Calculated properties

At the PET-MAD-S 1.6 (machine-learned potential) level, Cu2AlBSe4 in I-4 (uniaxial strain ε = +1.5% along [001]) shows a volume per atom of 19 Å³ per atom.
According to SevenNet-0 (machine-learned potential), Mg3Sc2Os in P4/mmm has a volume per atom of 21 Å³ per atom.